Simulation summary

| compound | system | functional | remark | reaction threshold energy from thermochemistry at 0 K [eV] |
|---|---|---|---|---|
| the gas-phase dissociative electron attachment e⁻ + TiCl3(hfac) → TiCl2(hfac) + Cl⁻ | hfac: hexafluoroacetylacetonato | PBE0-D3(BJ)//ωB97X-D3(BJ) | not checked against measurements | -0.62 |
| gas-phase dissociative ionization e⁻ + Cr(CO)4(PMe3) → Cr(CO)4⁺ + PMe3 + 2 e⁻ | - | B2GP-PLYP-D3(BJ)//ωB97X-D3(BJ) | not checked against measurements; a ground state's spin is unsure | 10.21 |